Calculated properties

Compound; System; Functional; Remark; Result
initially bare anatase TiO2(101), after adsorbing 3.4 HCl per nm²; 1.16 nm² cell; r²SCAN+rVV10; from a provisional projection; "mean ICOHP of the intact back bonds to O before the modification (surface Ti bonded to 1 Cl of the added atoms) -4.78 eV; mean ICOHP of the intact back bonds to O after the modification (surface Ti bonded to 1 Cl of the added atoms) -3.99 eV"
SiH₂F₂ adsorption on Ru/Si-terminated CsCl-type RuSi(110); -; RPBE//rev-vdW-DF2; "the same calculation in rev-vdW-DF2 missed its lab check on binding energies; some starts fell apart, so it may be short-lived"; "harmonic free energy of adsorption at 10 Pa (200 °C) 0.29 eV; harmonic free energy of adsorption at 10 Pa (300 °C) 0.54 eV; harmonic free energy of adsorption at 10 Pa (400 °C) 0.79 eV"